Computed values

When an In atom (bonded to 5 O; 3.04 Å from the defect) at interstitial H (charge -1; as a hydroxyl; nearest metals Ga at 2.3 Å, Zn at 2.4 Å, In at 2.6 Å, Zn at 2.9 Å and In at 3.0 Å) in underdense amorphous InGaZnO₄ of density 4.75 g/cm³ is calculated with r²SCAN (remark: not checked against measurements; a learned potential made the glass; metals trap two of the electrons, and in HSE06 such forms are almost never as stable as charge +1; without the cell's charged background, about 0.2 eV higher per unit of positive charge; with the core hole its sign may differ), the initial-state In 1s binding-energy shift (relative to its element's mean in the defect-free film) is 0.08 eV and the initial-state In 1s binding-energy shift (relative to the same atom without the defect) is -0.10 eV.
We ran r²SCAN on an In atom (bonded to 4 O and 1 H; to 5 O without the defect; 2.02 Å from the defect) at an O vacancy holding two H (charge 0; as two H on metals; the missing O was bonded to 4 In; nearest metals In at 1.9 Å, In at 2.2 Å, In at 2.4 Å, In at 2.4 Å and Ga at 3.4 Å) in a-InGaZnO (In:Ga:Zn = 3:1:2) (remark: not checked against measurements; a learned potential made the glass; with the core hole its sign may differ) and found that its initial-state In 1s binding-energy shift (relative to its element's mean in the defect-free film) is 0.70 eV and its initial-state In 1s binding-energy shift (relative to the same atom without the defect) is 0.29 eV.
We ran r²SCAN on an In atom (bonded to 5 O; 2.80 Å from the defect) at interstitial H (charge -1; as H on metal; nearest metals In at 2.0 Å, In at 2.0 Å, In at 2.8 Å, In at 2.9 Å and In at 3.0 Å) in amorphous In-Ga-Zn oxide (In:Ga:Zn = 3:1:1) (remark: not checked against measurements; a learned potential made the glass; usually not the lowest form at this charge; includes a lasting rearrangement of the glass; without the cell's charged background, about 0.2 eV higher per unit of positive charge; with the core hole its sign may differ) and found that its initial-state In 1s binding-energy shift (relative to its element's mean in the defect-free film) is -0.08 eV and its initial-state In 1s binding-energy shift (relative to the same atom without the defect) is -0.28 eV.
We ran r²SCAN on an In atom (bonded to 5 O; to 6 O without the defect; 3.32 Å from the defect) at interstitial H (charge -1; as a hydroxyl; nearest metals In at 2.5 Å, In at 2.8 Å, In at 2.8 Å, Ga at 2.8 Å and Zn at 2.9 Å) in amorphous In-Ga-Zn oxide (In:Ga:Zn = 10:1:1) (remark: not checked against measurements; a learned potential made the glass; it may ionize in a larger cell; metals trap two of the electrons, and in HSE06 such forms are almost never as stable as charge +1; includes a lasting rearrangement of the glass; without the cell's charged background, about 0.2 eV higher per unit of positive charge; with the core hole its sign may differ) and found that its initial-state In 1s binding-energy shift (relative to its element's mean in the defect-free film) is -0.12 eV and its initial-state In 1s binding-energy shift (relative to the same atom without the defect) is 0.36 eV.